When monoclinic Ti₈C₃N₂ (space group #12) is calculated with r2SCAN meta-GGA, the formation energy per atom is -1.18 eV/atom.

When Ca8Mg2NiPt (space group Imm2) is calculated with r2SCAN meta-GGA, the formation energy per atom is -0.25 eV/atom.